Simulation summary

OH-terminated amorphous HfO2 (6.7 OH nm⁻²), reaction [C5H7O2]* + Hf(MeCp)2Me2 → Me* + [C5H7O2]Hf(MeCp)2Me* (Hf(MeCp)2Me2 = dimethylbis(methylcyclopentadienyl)hafnium) at a full inhibitor layer of acetylacetone (enol) (bound by Hacac + OH* → C5H7O2* + H2O; 3.3 per nm²), less one molecule per cell,, 10 Pa gas pressure, 1.19 nm² cell by transition-state theory on rev-vdW-DF2//r2SCAN+rVV10 (remark: not checked against measurements; an unconfirmed saddle; one patch of a glass that a learned potential made; with estimated vibrations) → log10 of the surface reaction rate constant relative to the adsorbed state, k in s⁻¹, T = 250 °C -9.2
bare Cu(111) slab, reaction Mo(C6H6)2 → Mo(C6H6)* + C6H6*, 10 Pa gas pressure, 0.88 nm² cell by transition-state theory on rev-vdW-DF2//r2SCAN+rVV10 (remark: this method missed its lab check on sticking probabilities; a lower path may exist; crowded by its periodic images; with estimated vibrations) → log10 of the surface reaction rate constant relative to the adsorbed state, k in s⁻¹, T = 250 °C -3.5
bare W(110) slab, reaction [C4H9S]* + Mo(NtBu)2(NMe2)2 → NMe2* + [C4H9S]Mo(NtBu)2(NMe2) (Mo(NtBu)2(NMe2)2 = bis(tert-butylimido)bis(dimethylamido)molybdenum) at a full inhibitor layer of butanethiol (bound by BuSH → C4H9S* + ½ H2; 6.1 per nm²), less one molecule per cell,, 10 Pa gas pressure, 1.48 nm² cell by transition-state theory on optB88-vdW//r2SCAN+rVV10 (remark: not checked against measurements; from a constrained structure, not a true saddle; the reference layer relaxed to a lower form; with estimated vibrations) → log10 of the surface reaction rate constant relative to the adsorbed state, k in s⁻¹, T = 250 °C -62.2
amorphous SiO2 with 4.1 OH per nm², reaction Mo(CO)6 → Mo(CO)5* + CO at a full inhibitor layer of octylphosphonic acid (bound by OctPO3H2 + OH* → PC8H18O3* + H2O; 4.1 per nm²), less one molecule per cell,, 1.45 nm² cell, gas at 10 Pa by transition-state theory on optB88-vdW//r2SCAN+rVV10 (remark: not checked against measurements; an unconfirmed saddle; one patch of a glass that a learned potential made; the reference layer relaxed to a lower form; the slab has a lower form; with estimated vibrations) → log10 of the surface reaction rate constant relative to the adsorbed state, k in s⁻¹, T = 250 °C -6.7